Computed values

GGA-PBE predicts that ZnIn2SiO6 (P4/mmm, no. 123) (remark: doubtful: it includes the strain energy of another functional's geometry) has a formation energy of -1.2 eV/atom.

MACE-MPA-0 (machine-learned potential) predicts that PbSnHfNbO6 (F-43m) has a formation energy of -2.3 eV/atom.

SCAN gives ZrWN (P3m1) a formation energy of -0.7 eV/atom.

GGA-PBE predicts that HfTiTaN3 (P3m1, no. 156) (remark: doubtful: it includes the strain energy of another functional's geometry) has a formation energy of -1.4 eV/atom.

PW91 gives NaCuCl2 (P4/mmm, no. 123) a formation energy of -1.0 eV/atom.

r²SCAN+rVV10 gives In2B3As5 (Imm2, no. 44) (remark: doubtful: it includes the strain energy of another functional's geometry) a formation energy of 0.1 eV/atom.

PBE+D4 predicts that In3Na5O4 (I4/mmm, no. 139) has a formation energy of -0.9 eV/atom.

SevenNet-l3i5 (machine-learned potential) predicts that HgSn4S5 (I4/mmm, no. 139) has a formation energy of -0.3 eV/atom.

GGA-PBE gives NbRe3S4Te4 (R3m, no. 160) (remark: doubtful: it includes the strain energy of another functional's geometry) a formation energy of -0.5 eV/atom.

GGA-PBEsol gives TaVSe5 (C2/m, no. 12) a formation energy of -0.2 eV/atom.

PBE+D3(BJ) gives In3Al3N4P2 (P3m1, no. 156) a formation energy of -0.4 eV/atom.

r2SCAN meta-GGA predicts that Re3MoO12 (Im-3m, no. 229) (remark: doubtful: it includes the strain energy of another functional's geometry) has a formation energy of -1.8 eV/atom.

PBE+U gives Rb2K2Co3O6 (C2/m, no. 12) a formation energy of -1.5 eV/atom.

GGA-PBE predicts that Bi3ScO6 (P3m1, no. 156) (remark: doubtful: it includes the strain energy of another functional's geometry) has a formation energy of -1.4 eV/atom.

GGA-PBE gives In5P2AsN2 (Cm, no. 8) (remark: doubtful: it includes the strain energy of another functional's geometry) a formation energy of 0.0 eV/atom.

PET-OMAD-S (machine-learned potential) predicts that LuAg2 (I4/mmm, no. 139) has a formation energy of -0.3 eV/atom.

DFT-LDA predicts that SnGeF2I2 (R-3m, no. 166) has a formation energy of -1.4 eV/atom.

revPBE+D3(BJ) predicts that rock-salt CaO (Fm-3m) has a formation energy of -3.1 eV/atom. In the lab, it shows a formation enthalpy of -151.9 kcal/mol (rock-salt, 298 K).

r2SCAN meta-GGA predicts that Ba3GaPO7 (P63mc) (remark: doubtful: it includes the strain energy of another functional's geometry) has a formation energy of -2.8 eV/atom.

GGA-PBE predicts that Au2O3 (Fdd2, no. 43) (remark: doubtful: it includes the strain energy of another functional's geometry) has a formation energy of -0.1 eV/atom. In the lab, Au2O3 (Fdd2) shows a formation enthalpy of -12.98 kJ/mol (298 K).

GGA-PBE gives Bi2RuCoO6 (P4/mmm) (remark: doubtful: it includes the strain energy of another functional's geometry) a formation energy of -0.8 eV/atom.

PBE+U predicts that EuFe3Al9 (C2/m, no. 12) has a formation energy of -0.3 eV/atom.

GGA-PBE predicts that high quartz (SiO2) has a formation energy of -2.8 eV/atom. When SiO2 (low quartz (α-quartz), P3121) is measured, the formation enthalpy is -910.9 kJ/mol (298 K).

SCAN predicts that Ti3NbO8 (P-4m2) (remark: doubtful: it includes the strain energy of another functional's geometry) has a formation energy of -3.1 eV/atom.

GGA-PBEsol gives TaVO5 (P2/m, no. 10) (remark: doubtful: it relaxed to a cell whose proportions differ from the given one's by over 8%) a formation energy of -2.5 eV/atom.

MACE-MPA-0 (machine-learned potential) predicts that Sr3SiSe (P3m1) has a formation energy of -0.8 eV/atom.

SevenNet-l3i5 (machine-learned potential) gives WTe2 (R3m, no. 160) (remark: doubtful: it includes the strain energy of another functional's geometry) a formation energy of -0.1 eV/atom. In experiments on WTe2 (Pmn21), the formation enthalpy is -38 kJ/mol (single crystal, 298.15 K, fluorine combustion calorimetry).

r2SCAN meta-GGA gives a two-dimensional structure of CaI2 (remark: doubtful: it includes the strain energy of another functional's geometry) a formation energy of -2.0 eV/atom.

GGA-PBEsol predicts that AlInN2 (P4/nmm, no. 129) (remark: doubtful: it includes the strain energy of another functional's geometry) has a formation energy of -0.4 eV/atom.

GGA-PBEsol predicts that RuPdNi2Si2Ge2 (Pm, no. 6) has a formation energy of -0.5 eV/atom.

PET-OMat-S+D3(BJ) (machine-learned potential) predicts that Ga4Se3S (P3m1, no. 156) has a formation energy of -0.6 eV/atom.

GGA-PBEsol gives Ba2TiTaO6 (Fm-3m, no. 225) a formation energy of -3.2 eV/atom.